First-principles data

- clean (110)-oriented GaSb surface, reaction In(CH3)3(g) → In(CH3)2* + CH3* (dissociative adsorption; In(CH3)2 goes to the Sb atom and CH3 to the Ga atom) at two bonded surface atoms (bare Ga and bare Sb), 1.58 nm² cell: rev-vdW-DF2//r²SCAN+rVV10 (remark: not checked against measurements) pre-reaction adsorption energy, negative when bound -0.55 eV, reaction energy from separated reactants to product -1.38 eV
- α-AlF3(01-12) at the hexacoordinated surface site, ligand transfer F* + SiBr4 → Br* + SiFBr3, which hands Br to a top Al atom (originally bonded to 6 F), 1.92 nm² cell: rev-vdW-DF2//r²SCAN+rVV10 (remark: not checked against measurements) binding energy of the reactant on the surface before reaction (negative if bound) -0.46 eV, ΔE_rxn (separated reactants → separated products) -0.10 eV, energy of the adsorbed products relative to the separated reactants, before desorption -0.55 eV, E_des of the gaseous product 0.45 eV
- α-Al2O3(0001) hydroxylated to 15.3 bridging OH/nm², reaction O-InMe2* + H2O → O-InMe(OH)* + CH4 (co-reactant's ligand exchange; following O-H* + InMe3 → O-InMe2* + CH4; the grafted In is bonded to one O and one OH of the surface), 1.37 nm² cell: r²SCAN+rVV10 (remark: not checked against measurements) reactant Ead (negative for exothermic adsorption) -0.79 eV, ΔE_rxn (separated reactants → separated products) -0.80 eV, energy of reaction ΔEr at the most favourable site studied (reactants and products both separated) -1.16 eV, energy of reaction with all products still adsorbed, relative to the isolated reactants -1.03 eV, gaseous product desorption energy 0.23 eV
- bare HfO2(-111) (monoclinic), reaction AlCl3 → AlCl2* + Cl* (dissociative adsorption), 1.31 nm² cell: HSE06-D3(BJ)//r²SCAN+rVV10 (remark: not checked against measurements) reactant Ead (negative for exothermic adsorption) -3.78 eV, reaction energy ΔE (separated reactants → product) -3.79 eV
- α-cristobalite SiO2(101) with 4.9 single silanols per nm², reaction O-AlMeCl* + NH2 → O-AlCl(CH2)* + NH3 (hydrogen abstraction by a radical; following O-H* + AlMe2Cl → O-AlMeCl* + CH4; the grafted Al is bonded to one O and one OH of the surface), 1.63 nm² cell: r²SCAN+rVV10 (remark: not checked against measurements; no other adsorption site was searched) reactant Ead (negative for exothermic adsorption) -0.11 eV
- iodine-passivated Si(100)-2×1 surface with one iodine atom on each dimer atom, etch step (*Si)2(*SiI)SiI + Cl2(g) → (*Si)2SiICl + *SiICl (Cl2 breaking the Si-Si dimer bond), 1.18 nm² cell: RPBE//r²SCAN+rVV10 (remark: not checked against measurements; includes the strain of a crowded layer) initial-state adsorption energy Ead (negative for binding) 0.06 eV, product energy relative to the separated reactants 1.70 eV, reaction energy ΔE at the best site identified (product minus isolated reactants) 1.01 eV
- H-terminated Ge(111) (one H per surface Ge atom), etch step (*Ge)SiCl3 + H2O(g) → *GeH + SiCl3(OH)(g) (H2O breaking the last Si-Ge back bond), 1.25 nm² cell: HSE06-D3(BJ)//r²SCAN+rVV10 (remark: not checked against measurements) initial-state adsorption energy Ead (negative for binding) -0.19 eV, ΔE (separated reactants → separated products) -0.13 eV, reaction energy ΔEr (free reactants to adsorbed products, desorption excluded) -0.54 eV, desorption energy of the gas-phase product 0.41 eV
- fluorine-terminated bixbyite-type In2O3(111) with a F surface density of 3.4 nm⁻², ligand transfer F* + SOCl2 → Cl* + SOFCl, which hands Cl to a top In atom (originally bonded to 3 O and 3 F), 1.78 nm² cell: r²SCAN+rVV10 (remark: not checked against measurements; the reagent may bind far more strongly at the surface's O) binding energy of the reactant on the surface before reaction (negative if bound) -0.99 eV
- ScF3(100) surface at its five-coordinated site, ligand transfer F* + Al(C2H5)3 → C2H5* + AlF(C2H5)2, which hands C2H5 to a top Sc atom (originally bonded to 5 F), 1.62 nm² cell: ωB97M-V//r²SCAN+rVV10 (remark: not checked against measurements) binding energy of the reactant on the surface before reaction (negative if bound) -2.13 eV, energy of the adsorbed products relative to the separated reactants, before desorption -1.06 eV, ΔEr between separated reactants and separated products, surface in its lowest-lying structure found 0.71 eV
- clean Cu(110), reaction AlMe3 → AlMe2* + Me* (dissociative adsorption), 1.08 nm² cell: RPBE//r²SCAN+rVV10 (remark: not checked against measurements) pre-reaction adsorption energy, negative when bound 0.01 eV, reaction energy from separated reactants to product 0.01 eV
- clean (001)-oriented slab of monoclinic WO3, etch step HBr(g) → Br (on 1 W) + H (on 1 O) (HBr splitting its H-Br bond, starting over W and O), 1.08 nm² cell: rev-vdW-DF2//r²SCAN+rVV10 (remark: not checked against measurements) binding energy of the reactant on the surface before reaction (negative if bound) -0.52 eV, reaction energy relative to the separated reactants -0.58 eV
- β-Si3N4(0001) with NH2 and NH coverages of 6.0 and 6.0 nm⁻², etch step (*N)2(*NH)Si(OCH3) + HF(g) → (*N)2(*NH)SiF + CH3OH(g) (HF replacing OCH3), 1.50 nm² cell: HSE06-D3(BJ)//r²SCAN+rVV10 with a CCSD(T) cluster correction (remark: not checked against measurements) initial-state adsorption energy Ead (negative for binding) -0.77 eV
- amorphous InGaZnO4 with 6.9 × 10¹⁴ OH groups/cm², reaction O-InEt2* + H2O → O-InEt(OH)* + C2H6 (co-reactant's ligand exchange; following O-H* + InEt3 → O-InEt2* + C2H6; the grafted In is bonded to two O of the surface), 1.16 nm² cell: r²SCAN+rVV10 (remark: not checked against measurements; one patch of a glass that a learned potential made) reactant Ead (negative for exothermic adsorption) -0.94 eV, energy of reaction ΔEr at the most favourable site studied (reactants and products both separated) -1.19 eV
- clean Si(001)-(2×1) whose top two atomic layers are Ge, reaction SiH3CH3(g) → SiH2CH3* + H* (dissociative adsorption) at the two atoms of one dimer (bare Ge and bare Ge), 2.36 nm² cell: RPBE//r²SCAN+rVV10 (remark: not checked against measurements) pre-reaction adsorption energy, negative when bound 0.09 eV, reaction energy from separated reactants to product -0.72 eV
- bare InP(110), etch step *In + *PH2 + HBr(g) → *In-Br + PH3(g) (HBr turning PH2 into PH3; once the site has reacted with 2 HBr), 1.47 nm² cell: RPBE//r²SCAN+rVV10 (remark: not checked against measurements; the reference surface relaxed to a lower form) binding energy of the reactant on the surface before reaction (negative if bound) 0.19 eV, ΔE_rxn (separated reactants → separated products) -0.65 eV, energy of the adsorbed products relative to the separated reactants, before desorption -1.14 eV
- hydroxyl-terminated β-Ga2O3(010), 5.8 terminal OH and 5.8 bridging OH per nm², reaction OH* + tBuOH → OtBu* + H2O (surface group's replacement), 1.37 nm² cell: rev-vdW-DF2//r²SCAN+rVV10 (remark: not checked against measurements) pre-reaction adsorption energy, negative when bound -0.88 eV, ΔE_rxn from the separated reactants to the separated products -0.06 eV, energy of reaction from isolated reactants to isolated products, at the best site identified -0.15 eV, E(adsorbed products) − E(separated reactants), before desorption -0.77 eV, product desorption energy 0.72 eV